[r2SCAN] Sn3Re/ZrO2 stack (remark: a learned potential made the glass): vacuum work function of the electrode cleaved from the insulator = 4.31 eV, work of adhesion W_ad for rigid separation = 0.431 J m-2
[r2SCAN] ordered Ba3Sb0.5P1.5 (space group P21/m, monoclinic): magnetic moment = 0.00 μB per atom
[r2SCAN+rVV10] cubic Rh (100) deposited on monoclinic Ga2O3 (100): minimum interfacial distance = 2.33 Å, interfacial dipole energy = 0.571 eV
[r2SCAN] Ba3In2O5Cl2 (space group I4/mmm): ΔH_f = -2.52 eV atom⁻¹
[r2SCAN+rVV10] rhombohedral KLaTe2 (11-20) deposited on trigonal La2O2Se (01-11): separation work = 0.778 J m-2, minimum interfacial distance = 2.25 Å, interfacial dipole energy = 0.240 eV
[r2SCAN] NbY on amorphous HfO2 (remark: a learned potential made the glass; this method failed a lab check: effective work function on HfO₂): EWF = 3.29 eV
[r2SCAN with HSE06 band edges] Ti3Nb/ZrO2 stack (remark: a learned potential made the glass; doubtful): p-type Schottky barrier height = 4.12 eV
[r2SCAN+rVV10] tetragonal AlGaAs2 (100) [zincblende (110)] deposited on tetragonal AgAlTe2 (101): separation work = 0.643 J m-2, minimum interfacial distance = 2.46 Å, interfacial dipole energy = 0.0363 eV
[r2SCAN+rVV10] cubic CaF2 (111) deposited on tetragonal Ca4As2O (001): separation work = 0.549 J m-2, minimum interfacial distance = 2.27 Å, interfacial dipole energy = -0.427 eV
[r2SCAN+rVV10 with HSE06 band edges] Ga (010) coating on tetragonal zirconia-structured HfO2 (101): n-type Schottky barrier height = 2.58 eV
[r2SCAN+rVV10] I4/mmm MoSi2(110) on R-3 ZnTiO3(0001) (remark: this method failed a lab check: work of separation): separation work = 0.932 J m-2
[r2SCAN+rVV10 with HSE06 band edges] vertical MoSeS/PbI2 heterostructure of monolayers (remark: this method failed a lab check: barrier for holes): VBM of PbI2 relative to MoSeS = -0.505 eV
[r2SCAN+rVV10] cubic RuAl (110) deposited on cubic PrMg2 (110): separation work = 3.07 J m-2, minimum interfacial distance = 2.59 Å, junction contact potential = 1.58 eV
[r2SCAN+rVV10 with HSE06 band edges] cubic ZnGa2O4 (100) on tetragonal CdSnAs2 (100): VBM of ZnGa2O4 relative to CdSnAs2 = -2.98 eV, CBM of ZnGa2O4 relative to CdSnAs2 = 1.25 eV
[HSE06 with spin–orbit coupling] interface of In0.1875Al0.8125As0.8125Sb0.1875 with AlxGa1−xAs (x = 0.25), coherently strained to (001)-oriented GaAs: CBM of Al0.25Ga0.75As relative to In0.1875Al0.8125As0.8125Sb0.1875 = 0.109 eV, VBM of In0.1875Al0.8125As0.8125Sb0.1875 relative to Al0.25Ga0.75As = 0.0789 eV, calculated band gap E_g of In0.1875Al0.8125As0.8125Sb0.1875 = 1.44 eV, calculated band gap E_g of Al0.25Ga0.75As = 1.62 eV
[r2SCAN+rVV10] orthorhombic LaFeO3 (100) deposited on cubic CdTe (110): separation work = 0.657 J m-2, minimum interfacial distance = 2.21 Å, interfacial dipole energy = -0.505 eV